Computed values

gaseous P(NH2)(NHtBu)2, name: aminobis(tert-butylamino)phosphine by ωB97X-D3(BJ) => shortest P–N bond length (central atom to ligand) 1.690 Å, longest P–N distance from the central atom to a ligand 1.741 Å, smallest N–P–N valence angle 93 °, maximum N–P–N valence angle 107 °
TaN (space group P-62m), interstitial P, most stable site, P takes a site of N and pushes that atom out, P next to 5 N and 5 Ta, host N displaced off the lattice sites by r2SCAN => closest P-N contact 2.24 Å, closest P-Ta contact 2.26 Å, P–vacancy distance (vacancy on the nearest ideal N site) 0.13 Å